DFT results

[transition-state theory on HSE06-D3(BJ)//r2SCAN+rVV10] hydroxylated monoclinic ZrO2(-111) with 4.5 bridging OH nm⁻², reaction C2H5O* → C2H4 + O* + H* at a full inhibitor layer of ethanol (bound by EtOH + OH* → C2H5O* + H2O; 4.5 per nm²), A = 1.33 nm² per cell (remark: r2SCAN+rVV10 missed its lab check on layers' densities and losses): log10 of net reaction events per site per second at 150 °C, disregarding competing reactions = -6.8, log10 of net reaction events per site per second at 250 °C, disregarding competing reactions = -3.1, log10 of net reaction events per site per second at 350 °C, disregarding competing reactions = -0.5, log10 of net reaction events per site per second at 450 °C, disregarding competing reactions = 1.4
[transition-state theory on r2SCAN+rVV10] bare W(110), reaction C2H5O* → C2H5* + O* at a full inhibitor layer of ethanol (bound by EtOH → C2H5O* + ½ H2; 6.7 per nm²), 1.48 nm² cell (remark: this method missed its lab check on layers' densities and losses; a lower path may exist; the loss may only thin the layer; the products may lie far above their lowest places): log10 of net reaction events per site per second at 150 °C, disregarding competing reactions = 4.7, log10 of net reaction events per site per second at 250 °C, disregarding competing reactions = 6.3, log10 of net reaction events per site per second at 350 °C, disregarding competing reactions = 7.5, log10 of net reaction events per site per second at 450 °C, disregarding competing reactions = 8.3
[transition-state theory on HSE06-D3(BJ)//r2SCAN+rVV10] a-Si3N4 slab terminated by NH2 (4.3 nm⁻²) and NH (4.3 nm⁻²), reaction [C5HF6O2]* + Mo(CO)6 → [C5HF6O2]Mo(CO)5* + CO at a full inhibitor layer of hexafluoroacetylacetone (enol) (bound by Hhfac + NH2* → C5HO2F6* + NH3; 1.7 per nm²), less one molecule per cell,, 1.16 nm² surface unit cell, gas-phase pressure of 10 Pa (remark: not checked against measurements; its edge-sharing tetrahedra may be unusually reactive; one patch of a glass that a learned potential made; the slab has a lower form; with estimated vibrations): log10 of net reaction events per site per second at 150 °C, disregarding competing reactions = -9.5, log10 of net reaction events per site per second at 250 °C, disregarding competing reactions = -7.6, log10 of net reaction events per site per second at 350 °C, disregarding competing reactions = -6.3
[transition-state theory on rev-vdW-DF2//r2SCAN+rVV10] TiN (100), bare, reaction Ru(dmbd)(CO)3 → Ru(CO)3* + dmbd* (Ru(dmbd)(CO)3 = tricarbonyl(2,3-dimethylbutadiene)ruthenium) at a full inhibitor layer of ethanol (bound by EtOH → C2H5O* + ½ H2; 6.7 per nm²), less one molecule per cell,, 1.78 nm² surface unit cell, gas-phase pressure of 10 Pa (remark: not checked against measurements; a by-product's leaving isn't counted; a structure isn't fully relaxed; from a constrained structure, not a true saddle; its electronic state is in doubt; the product can fall back, so it assumes a further step that takes 1 s; with estimated vibrations): log10 of net reaction events per site per second at 150 °C, disregarding competing reactions = -34.4, log10 of net reaction events per site per second at 250 °C, disregarding competing reactions = -30.6, log10 of net reaction events per site per second at 350 °C, disregarding competing reactions = -27.9
[transition-state theory on rev-vdW-DF2//r2SCAN+rVV10] methylated a-SiO2 representing SiOCH, with surface densities of 2.8 nm⁻² for Si-CH3 and 1.4 nm⁻² for OH, reaction Ru(tmm)(CO)3 → Ru(tmm)(CO)2* + CO (Ru(tmm)(CO)3 = tricarbonyl(trimethylenemethane)ruthenium) at a full inhibitor layer of acetic acid (bound by AcOH + OH* → C2H3O2* + H2O; 0.7 per nm²), 1.45 nm² surface unit cell, gas-phase pressure of 10 Pa (remark: not checked against measurements; an unconfirmed saddle; one patch of a glass that a learned potential made; the slab may have a lower form; with estimated vibrations): log10 of net reaction events per site per second at 150 °C, disregarding competing reactions = -16.6, log10 of net reaction events per site per second at 250 °C, disregarding competing reactions = -13.5, log10 of net reaction events per site per second at 350 °C, disregarding competing reactions = -11.4
[transition-state theory on optB88-vdW//r2SCAN+rVV10] Co(0001) (clean surface), reaction Ru(EtCp)2 → C14H17Ru* + H* (by C-H scission; Ru(EtCp)2 = bis(ethylcyclopentadienyl)ruthenium) at a full inhibitor layer of (dimethylamino)trimethylsilane (bound by SiMe3(NMe2) → SiC5H14N* + ½ H2; 2.0 per nm²), 1.47 nm² surface unit cell, gas-phase pressure of 10 Pa (remark: not checked against measurements; assumes that the H is carried off; the inhibitors move aside, over an unknown barrier; with estimated vibrations): log10 of net reaction events per site per second at 150 °C, disregarding competing reactions = -0.8, log10 of net reaction events per site per second at 250 °C, disregarding competing reactions = -0.9, log10 of net reaction events per site per second at 350 °C, disregarding competing reactions = -0.9
[transition-state theory on ωB97M-V//r2SCAN+rVV10] amorphous Al2O3 with 7.2 OH/nm², reaction C3H9OSi* + H2 → C3H10OSi + H* at a full inhibitor layer of (diethylamino)trimethylsilane (bound by SiMe3(NEt2) + H* → SiC3H9* + C4H11N; 2.7 per nm²), 1.11 nm² surface unit cell, gas-phase pressure of 10 Pa (remark: r2SCAN+rVV10 missed its lab check on layers' densities and losses; one patch of a glass that a learned potential made; the slab has a lower form): log10 of net reaction events per site per second at 150 °C, disregarding competing reactions = -20.0, log10 of net reaction events per site per second at 250 °C, disregarding competing reactions = -14.8, log10 of net reaction events per site per second at 350 °C, disregarding competing reactions = -11.7, log10 of net reaction events per site per second at 450 °C, disregarding competing reactions = -9.7
[transition-state theory on ωB97M-V//r2SCAN+rVV10] amorphous Ta2O5 with 4.7 OH/nm², reaction C5H13O2Si* + H2 → C5H14O2Si + H* at a full inhibitor layer of trimethoxy(propyl)silane (bound by Si(nPr)(OMe)3 + H* → SiC5H13O2* + CH4O; 1.6 per nm²), 1.27 nm² surface unit cell, gas-phase pressure of 10 Pa (remark: r2SCAN+rVV10 missed its lab check on layers' densities and losses; one patch of a glass that a learned potential made; the loss may only thin the layer; the slab has a lower form): log10 of net reaction events per site per second at 150 °C, disregarding competing reactions = -27.1, log10 of net reaction events per site per second at 250 °C, disregarding competing reactions = -21.4, log10 of net reaction events per site per second at 350 °C, disregarding competing reactions = -17.5, log10 of net reaction events per site per second at 450 °C, disregarding competing reactions = -14.7
[transition-state theory on rev-vdW-DF2//r2SCAN+rVV10] amorphous HfO2 with 6.7 OH per nm², reaction O-H* + Ru(tmm)(CO)3 → O-Ru(CO)3(tmm·H)* (Ru(tmm)(CO)3 = tricarbonyl(trimethylenemethane)ruthenium) at a full inhibitor layer of acetylacetone (enol) (bound by Hacac + OH* → C5H7O2* + H2O; 3.3 per nm²), 1.19 nm² cell, gas at 10 Pa (remark: not checked against measurements; a higher saddle may lie on the way; a surface atom is drawn up, over an unknown barrier; an unconfirmed saddle; one patch of a glass that a learned potential made; the product can fall back, so it assumes a further step that takes 1 s; with estimated vibrations): log10 of net reaction events per site per second at 150 °C, disregarding competing reactions = -37.4, log10 of net reaction events per site per second at 250 °C, disregarding competing reactions = -33.0, log10 of net reaction events per site per second at 350 °C, disregarding competing reactions = -30.0
[transition-state theory on rev-vdW-DF2//r2SCAN+rVV10] Pt(111) (clean surface), reaction Hf(NMe2)4 → Hf(NMe2)3* + NMe2* (Hf(NMe2)4 = tetrakis(dimethylamido)hafnium) at a full inhibitor layer of aniline (bound by aniline → aniline*; 1.8 per nm²), 1.67 nm² surface unit cell, gas-phase pressure of 10 Pa (remark: not checked against measurements; an unconfirmed saddle; other bonds change too; the inhibitors move aside, over an unknown barrier; the product can fall back, so it assumes a further step that takes 1 s; with estimated vibrations): log10 of net reaction events per site per second at 150 °C, disregarding competing reactions = -14.9, log10 of net reaction events per site per second at 250 °C, disregarding competing reactions = -14.2, log10 of net reaction events per site per second at 350 °C, disregarding competing reactions = -14.8
[transition-state theory on rev-vdW-DF2//r2SCAN+rVV10] Cu(111) (clean surface), reaction Ru(tmm)(CO)3 → Ru(tmm)(CO)2* + CO* (Ru(tmm)(CO)3 = tricarbonyl(trimethylenemethane)ruthenium) at a full inhibitor layer of diethyl sulfide (bound by Et2S → C4H9S* + ½ H2; 2.7 per nm²), 1.48 nm² surface unit cell, gas-phase pressure of 10 Pa (remark: not checked against measurements; the inhibitors move aside, over an unknown barrier; the product can fall back, so it assumes a further step that takes 1 s; the top may be a constrained point on the way into the layer; with estimated vibrations): log10 of net reaction events per site per second at 150 °C, disregarding competing reactions = -22.9, log10 of net reaction events per site per second at 250 °C, disregarding competing reactions = -21.0, log10 of net reaction events per site per second at 350 °C, disregarding competing reactions = -19.8
[transition-state theory on r2SCAN+rVV10] Ru(0001) (clean surface), reaction Hf(NO3)4 → HfN4O12* (with its ring open) at a full inhibitor layer of butanethiol (bound by BuSH → C4H9S* + ½ H2; 5.7 per nm²), 1.57 nm² surface unit cell, gas-phase pressure of 10 Pa (remark: not checked against measurements; a product has no bond to the surface, and might desorb; an unconfirmed saddle; the adsorbed precursor is ionized, so this holds only at about one per cell; the inhibitors move aside, over an unknown barrier; with estimated vibrations): log10 of net reaction events per site per second at 150 °C, disregarding competing reactions = -21.2, log10 of net reaction events per site per second at 250 °C, disregarding competing reactions = -17.5, log10 of net reaction events per site per second at 350 °C, disregarding competing reactions = -15.0
[transition-state theory on optB88-vdW//r2SCAN+rVV10] Mo(110) (clean surface), reaction Mo(CO)6 → Mo(CO)6* (between the inhibitors) at a full inhibitor layer of pyridine (bound by pyridine → C5H4N* + ½ H2; 4.6 per nm²), less one molecule per cell,, 1.54 nm² surface unit cell, gas-phase pressure of 10 Pa (remark: not checked against measurements; from a constrained structure, not a true saddle; other bonds change too; the product can fall back, so it assumes a further step that takes 1 s; the top may be a constrained point on the way into the layer; with estimated vibrations): log10 of net reaction events per site per second at 150 °C, disregarding competing reactions = 1.1, log10 of net reaction events per site per second at 250 °C, disregarding competing reactions = 0.2, log10 of net reaction events per site per second at 350 °C, disregarding competing reactions = -2.0
[transition-state theory on optB88-vdW//r2SCAN+rVV10] Si(100)-(2×1), with one H on each dimer atom, carrying the product of Mo(CO)6 → Mo(CO)5* + CO, reaction Mo(CO)5* + H2 → Mo(CO)4(H2)* + CO, 1.18 nm² surface unit cell, gas-phase pressure of 10 Pa (remark: not checked against measurements; a lower path may exist; the ligand could probably leave far faster unaided): log10 of net reaction events per site per second at 150 °C, disregarding competing reactions = -12.9, log10 of net reaction events per site per second at 250 °C, disregarding competing reactions = -9.5, log10 of net reaction events per site per second at 350 °C, disregarding competing reactions = -7.1, log10 of net reaction events per site per second at 450 °C, disregarding competing reactions = -5.4
[transition-state theory on r2SCAN+rVV10] amorphous TiO2 with 4.1 OH/nm², reaction Ru(tmm)(CO)3 → Ru(tmm)(CO)2* + CO (Ru(tmm)(CO)3 = tricarbonyl(trimethylenemethane)ruthenium) at a full inhibitor layer of ethanol (bound by EtOH + OH* → C2H5O* + H2O; 4.1 per nm²), 1.46 nm² surface unit cell, gas-phase pressure of 10 Pa (remark: not checked against measurements; one patch of a glass that a learned potential made; with estimated vibrations): log10 of net reaction events per site per second at 150 °C, disregarding competing reactions = -17.5, log10 of net reaction events per site per second at 250 °C, disregarding competing reactions = -14.3, log10 of net reaction events per site per second at 350 °C, disregarding competing reactions = -12.1
[transition-state theory on optB88-vdW//r2SCAN+rVV10] disordered RuO2/Ru(0001) with 3.8 OH nm⁻², a stand-in for ruthenium's native oxide, reaction O-H* + Ru(tmm)(CO)3 → O-Ru(CO)3(tmm·H)* (Ru(tmm)(CO)3 = tricarbonyl(trimethylenemethane)ruthenium) at a full inhibitor layer of butanethiol (bound by BuSH + OH* → C4H9S* + H2O; 3.8 per nm²), less one molecule per cell,, 1.57 nm² surface unit cell, gas-phase pressure of 10 Pa (remark: not checked against measurements; a higher saddle may lie on the way; an unconfirmed saddle; its electronic state is in doubt; one patch of a glass that a learned potential made; the product can fall back, so it assumes a further step that takes 1 s; the reference layer relaxed to a lower form; with estimated vibrations): log10 of net reaction events per site per second at 150 °C, disregarding competing reactions = -23.6, log10 of net reaction events per site per second at 250 °C, disregarding competing reactions = -21.8, log10 of net reaction events per site per second at 350 °C, disregarding competing reactions = -20.5